Calculated properties

| Crystal | Symmetry | Case | Functional | Remark | Formation enthalpy [eV] |
|---|---|---|---|---|---|
| ordered In0.5Ga0.5Se | P4/mmm, #123 | neutral missing In atom, relative to the pure elements, supercell of 32 atoms | r2SCAN meta-GGA | doubtful: it includes the strain energy of another functional's geometry | -0.26 |
| ZrMoS4 | P-6m2, #187 | neutral Zr-on-Mo antisite, relative to the pure elements, supercell of 24 atoms | PET-OMAD-S (machine-learned potential) | doubtful: it includes the strain energy of another functional's geometry | -1.49 |